Computed values

We ran HSE03 on trigonal Mg2CdZn3O6 (#156) (+1.2% (11-20) biaxial strain) and found that its calculated direct band gap is 2.630 eV.
We ran vdW-DF-C09 on tetragonal LuKTe2 (#140) (lattice fixed to that of LuTlTe2) and found that its electron band mass is 1.05 m0.